crystal & method & remark & reaction energy for separately adsorbed reactants and products [eV] \\
\hline
MoF$_{5}$(a) + Si(a) → MoF$_{4}$(a) + SiF(a) on tetragonal MoSi$_{2}$(112) (Si-terminated) & rev-vdW-DF2 & this method puts whole depositions too far uphill; the surface itself rearranges & -0.33 \\
elementary step cyclo[C(O)CH$_{2}$CH$_{2}$CHCHCH$_{2}$CH$_{2}$CH]* + O* -> cyclo[C(O)CH$_{2}$CHCHCHCH$_{2}$CH$_{2}$CH]* + OH* on the Cu(111) surface & rev-vdW-DF2 & not checked against measurements & -0.23 \\